DFT results

Calculations on a (100)-oriented surface of YZn₂Ga₂ in I4/mmm (6.1 Å slab) with SevenNet-0 (machine-learned potential) (remark: doubtful: the cells may differ in a second way, such as a distortion that only some of them made, so their differences needn't come from the stated change) yield a surface energy of 0.85 J/m2.
With r2SCAN, we obtain for a (112̄0)-oriented surface of Cs₄BeP₂ in R3̄m (9.0 Å slab) a surface energy of 0.28 J/m2.